Simulation summary

| formula | space group | system | functional | remark | result |
|---|---|---|---|---|---|
| Hf4TiZn5 | P4/mmm | (110) surface, 6.8 Å film | HISS+SOC | - | calculated bandgap 0.00 eV |
| MgCd<sub>3</sub>S<sub>2</sub>Te<sub>2</sub> | Cm, no. 8 | - | PET-OMat-S (machine-learned potential) | - | bulk modulus K 42 GPa |
| In<sub>2</sub>Al<sub>4</sub>As<sub>3</sub>Sb<sub>3</sub> | P1, no. 1 | S<sub>As</sub> (next to 3 Al and 1 In), substitution level 1/6 | mBEEF | doubtful: it includes the strain energy of another functional's geometry | ΔE<sub>sub</sub> 0.59 eV |
| RuO2 | Pa-3 | Sr substituting for Ru, 1 in 8 | HSE06 | - | density of states within about 0.4 eV of the Fermi energy 0.329 states/eV per atom |
| TiRh5As | P4/mmm | neutral Rh-on-Ti antisite, 28-atom cell | r²SCAN | - | average outward displacement of the defect's nearest neighbors -0.015 angstrom; displacement d<sub>max</sub> of the most displaced host atom 0.026 angstrom |
| K5PdO2I | P4/mmm | neutral I vacancy, 36-atom cell, from the pure elements | r²SCAN+D3(BJ) | - | formation enthalpy 4.44 eV |
| PdAu<sub>3</sub>Cu<sub>2</sub>Sn<sub>8</sub> | Pm, no. 6 | - | r²SCAN | - | average volume per atom 22.2 Å³/atom |
| Ba<sub>8</sub>La (100) surface | I4/mmm, no. 139 | 12.6 Å thin film | MACE-MPA-0 (machine-learned potential) | - | surface energy σ 0.33 J m-2 |
| K<sub>2</sub>TlPO<sub>4</sub> (100) surface | Imm2, no. 44 | 11.3 Å thin film | HSE06 | - | calculated smallest direct gap 4.573 eV |
| Pd5Au2Sb | I4/mmm | (100) surface, 4.1 Å film | GGA-PBEsol | - | WF 5.05 eV |
| Y<sub>3</sub>Sc<sub>3</sub>In<sub>2</sub>N<sub>8</sub> | P2/m, no. 10 | S<sub>N</sub> (next to 1 In, 2 Sc and 3 Y), substitution level 1/16 | HSE06 | - | ΔE<sub>sub</sub> 0.90 eV |
| ZrMoO4 | Cmmm | (100) surface, 6.7 Å film | GGA-PBEsol | - | WF 4.63 eV |
| Co<sub>11</sub>Pd<sub>3</sub> | P3m1, no. 156 | Ni<sub>Pd</sub> (site 3 of 3), Ni doping level: 16.7% | GGA-PBEsol | - | cell parameter a 2.536 angstrom; cell length c 28.36 angstrom; avg. dopant–NN distance (12 neighbors) 2.494 angstrom; volume change per atom -1.443 % |
| BeHgS2 | R3m | (11-20) surface, 9.3 Å film | r²SCAN | - | calculated smallest direct gap 1.772 eV |
| TaPd | P4/nmm, no. 129 | Au<sub>Pd</sub>, substitution level 1/16 | HSE06 | - | ΔE<sub>sub</sub> 0.77 eV |
| ordered AlP<sub>0.6</sub>As<sub>0.4</sub> | - | (010) thin film, t<sub>film</sub> ≈ 8 Å, surface ∥ parent {110}_cubic | r²SCAN | - | electron affinity χ 4.21 eV |
| CuAgSiSSe<sub>2</sub> | P2<sub>1</sub>, no. 4 | - | GGA-PBEsol | - | average volume per atom 20.7 Å³/atom |
| Hf<sub>3</sub>Si<sub>2</sub> | P4/mbm, no. 127 | - | r²SCAN | - | average volume per atom 17.9 Å³/atom |
| Fe<sub>2</sub>PtNi (100) surface | I4/mmm, no. 139 | 3.6 Å thin film | EAM (force field) | - | surface energy σ 2.38 J m-2 |
| Zn5SSe3Te | R3m | Cl substituting for S, 1 in 4 | LDA | doubtful: it includes the strain energy of another functional's geometry | ΔE<sub>sub</sub> 1.24 eV |
| AgIBr<sub>2</sub> (100) surface | C2/m, no. 12 | 3.7 Å thin film | HSE06 | - | electron affinity χ 4.25 eV |
| Mn<sub>3</sub>WO<sub>6</sub> | R3, no. 146 | V<sub>O</sub><sup>0</sup> (site 2 of 2), 40-atom host supercell | DD-RSH-CAM | doubtful | calculated largest spacing between adjacent energy levels near the Fermi level 1.818 eV |
| Co2AlSi | P4/mmm | (110) surface, 3.8 Å film | PET-OMat-S (machine-learned potential) | - | surface energy σ 1.86 J m-2 |
| Sc<sub>2</sub>STe<sub>2</sub> | Cm, no. 8 | atomically thin sheet, 2 monolayers | r²SCAN+D3(BJ) | - | average distance from each atom to its closest neighbor 2.711 angstrom; thickness d from the bottommost to the topmost atom 17.17 angstrom; average spacing between adjacent layers 9.915 angstrom |